Simulation summary

Calculations on Sr₂LaScO₅ (space group C2) with r²SCAN yield a volume of 16 Å³/atom.
Calculations on TiBe₆ (space group I4/mmm) with r²SCAN yield a largest atomic moment of 0.44 μB, a magnetisation of 0.12 T, a size of the spin polarisation at Fermi level of 10 % and a lead of parallel spins over the best other order of 14 meV per magnetic atom.
Calculations on Mg3FeInN4 (space group Pbcn) with r²SCAN yield a largest atomic moment of 3.47 μB, a magnetisation of 0.00 T and a lead of parallel spins over the best other order of -271 meV per magnetic atom.
Calculations on MnAu₆Zn (space group Cmce) with r²SCAN (remark: the magnetic order is undecided) yield a largest atomic moment of 4.32 μB, a magnetisation of 0.38 T, a size of the spin polarisation at Fermi level of 3 % and a lead of parallel spins over the best other order of 0.0 meV per magnetic atom.
Calculations on MgRu₅ (space group C2/m) with r²SCAN yield a volume of 14 Å³/atom.
Calculations on MgSn₅N₄ (space group P2/m) with r2SCAN+rVV10 yield a density of 6.44 g/cm³, an energy above competing phases of 135 meV/atom, a cohesive energy of 3.93 eV/atom and a states at Fermi level of 0.33 per eV per atom.
With r²SCAN, we obtain for InTaF₃ (space group R-3) a net magnetic moment of 0.0 μB/atom.
Calculations on ScW₄B (space group Pmmn) with r²SCAN (remark: the magnetic order is undecided) yield a net magnetic moment of 0.1 μB/atom.
With HSE, we obtain for CuVO₂ (space group R-3m) a computed least direct gap of 1.95 eV.
Calculations on Ni₄Pd₅Cu (space group P4/m) (double counting: fixed, bands: pbesol, kelvin: 600) with PBEsol+DMFT at 600 K with a fixed double counting yield a magnetic ions' share of the states at the poorer edge of the gap by DMFT, taken as 0 if there is no gap or a wide band sets it of 0.00 %.
With r²SCAN, we obtain for LiCo₂Rh (space group P-3m1) a volume of 12 Å³/atom.
Calculations on HfAl₃Si (space group P4/nmm) with r²SCAN yield a net magnetic moment of 0.0 μB/atom.